Calculated properties

ZnCaSrSbAs [Cmc2_1] / HSE06 / theoretical Eg^dir 0.94 eV / theoretical band gap in the presence of spin-orbit coupling 0.79 eV / theoretical minimum vertical band gap in the presence of SOC 0.79 eV
Au6YSi2 [P4/mmm] / r²SCAN / ε1 at 633 nm -6.3 / imaginary permittivity ε″ at 633 nm 14
NbSnTe2 [P-6m2] / r2SCAN+rVV10 / Fermi-level DOS projected onto Sn 5s orbitals (per eV per Sn atom) 0.094 / Fermi-level DOS projected onto Sn 5p orbitals (per eV per Sn atom) 0.43 / Fermi-level DOS projected onto Nb 4d orbitals (per eV per Nb atom) 1.30 / Fermi-level DOS projected onto Te 5s orbitals (per eV per Te atom) 0.009 / Fermi-level DOS projected onto Te 5p orbitals (per eV per Te atom) 0.19
Zr2IrCu [Fm-3m] / r²SCAN / cell volume per atom 17.6 Å^3/atom